Calculated properties

Y$_3$Rh$_2$NiIn$_3$ (P$\bar{6}$2m, No. 189) was studied in DFT (PBEsol), where its electronic density of states near the Fermi level (within about 0.2 eV) equals 0.632 states/eV per atom. Within r2SCAN+D3(BJ), a 2D sheet of ordered MoS$_{0.5}$Se$_{1.5}$ (Pmc2$_1$, No. 26) (2 layers) is found to have a cleaving energy of 0.48 J/m2. Mn substituting for Ag (4-fold site) in Ag6SiSO8 (I41/amd) (1 in 12) was studied in DFT (PBEsol) (remark: doubtful: the moment doesn't fit the electron count, so bands are partly filled on this k-mesh), where its net spin magnetization integrated over the cell equals 4.966 μ_B and its largest on-site spin moment equals 4.205 μ_B. A (11$\bar{2}$0)-oriented surface of RbCrSe$_2$ (P$\bar{3}$m1, No. 164) (7.6 Å film) was studied in HSEsol, where its CBM depth below vacuum equals 2.93 eV. Within DFT-LDA, the (100) facet of Fe4 Sn2 U1 (No. 136) (film thickness 10.6 Å) (remark: doubtful: it includes the strain energy of another functional's geometry) is found to have a surface formation energy of 1.02 J/m2. Within DFT (PBEsol), Co$_7$ReFe$_8$ (I4/mmm, No. 139) (close pair) is found to have an electronic density of states near the Fermi level (within about 0.4 eV) of 1.038 states/eV per atom, an electron spin polarization in an energy window around E$_F$ of -47.30 %, a net spin magnetization integrated over the cell of 65.37 μ_B and a largest on-site spin moment of 2.760 μ_B. Within r2SCAN+rVV10, neutral antisite Pt on the Co sublattice (next to 2 Co, 6 Ni and 4 Pt) in Co$_3$Pt$_2$Ni$_3$ (P$\bar{4}$m2, No. 115) (32-atom cell) is found to have an electronic density of states near the Fermi level (within about 0.4 eV) of 0.839 states/eV per atom, an electron spin polarization in an energy window around E$_F$ of -65.22 %, a net spin magnetization integrated over the cell of 35.1 μ_B and a largest on-site spin moment of 2.148 μ_B. Neutral antisite Mg on the Rh sublattice in CaMg$_4$Rh (Pmma, No. 51) (24-atom cell) was studied in r2SCAN+SOC, where its electronic density of states near the Fermi level (within about 0.4 eV) equals 0.522 states/eV per atom. A (010)-oriented surface of CsRbPdSe$_2$ (Imm2, No. 44) (19.0 Å film) was studied in hybrid DFT (HSE06), where its ⟨d$_{NN}$⟩ equals 2.883 Å, its vertical distance between the film's topmost and bottommost nuclei equals 18.42 Å and its smallest interatomic separation equals 2.494 Å. Sn replacing In in Sc$_2$InSe (R$\bar{3}$m, No. 166) (1 in 7) was studied in DFT (r2SCAN), where its unit-cell edge length a equals 3.710 Å, its length of lattice vector c equals 22.57 Å, its average distance from the dopant site to its 6 nearest neighbors equals 2.980 Å and its relative change in volume per atom equals 0.066 %. Within DFT (PBEsol), a (100)-oriented surface of Nb$_5$Fe (Cmmm, No. 65) (6.8 Å film) is found to have a surface formation energy of 2.45 J/m2. Within SOGGA, neutral antisite Co on the Pt sublattice (5-fold site) in Ca$_2$CoPt$_3$Si$_4$ (P$\bar{4}$m2, No. 115) (30-atom cell) is found to have an electronic density of states near the Fermi level (within about 0.4 eV) of 0.528 states/eV per atom, an electron spin polarization in an energy window around E$_F$ of 3.16 % and a largest on-site spin moment of 0.587 μ_B.